Computed values

Formula	Case	Theory	Remark	Thermochemical threshold Eth(0 K) [eV]
gas-phase ion-pair formation e⁻ + AlCl2(iPr-amd) → AlCl2⁻ + iPr-amd⁺ (rearranged) + e⁻	iPr-amd: N,N'-diisopropylacetamidinato	ωB97M-V//ωB97X-D3(BJ)	not checked against measurements	8.60
the gas-phase dissociative ionization e⁻ + SeH(NHtBu) → SeH + NHtBu⁺ (rearranged) + 2 e⁻	-	ωB97M-V//ωB97X-D3(BJ)	not checked against measurements	7.12